DFT (PBEsol) predicts that La2ZrSn2 (Immm) has a density of states N(E) averaged over approximately EF ± 0.2 eV of 1.113 states/eV per atom, a modulus of rigidity (Hill average) of 33.08 GPa, a modulus of elasticity (Hill average) of 85.05 GPa, a Poisson's ratio (Voigt–Reuss–Hill average) of 0.286, a longitudinal sound velocity vl (polycrystalline) of 3.994 km/s and a transverse elastic wave velocity in the polycrystal of 2.188 km/s.
DFT (r2SCAN) predicts that Y4AuZn (#123) (+2.4% (001) biaxial strain, out-of-plane dimension fixed) has a density of states N(E) averaged over approximately EF ± 0.2 eV of 1.247 states/eV per atom, an E(ε) − E(0) of 12.18 meV atom⁻¹ and a ⟨σ∥⟩ (tension positive) of 2.969 GPa.
r2SCAN+SOC gives NiAs-type NbS (uniaxial [11-20] strain of -1.5%) a density of states N(E) averaged over approximately EF ± 0.2 eV of 0.654 states/eV per atom, an average Fermi velocity of 5.353 10⁵ m/s, an E(ε) − E(0) of 1.769 meV atom⁻¹ and a uniaxial tensile stress (negative in compression) of -2.393 GPa.
DFT (PBEsol) predicts that Mn4Ru3Al (Immm) (on the lattice of Mn4Fe3Al) has a density of states N(E) averaged over approximately EF ± 0.2 eV of 1.454 states/eV per atom, a near-EF spin polarization of 48.73 % and a highest spin magnetic moment among all atomic sites of 1.593 μB.